Calculated properties

[DFT-HSE06] Ac2TbNa3S6 (space group #12) (remark: 4f levels left out): theoretical band gap = 3.41 eV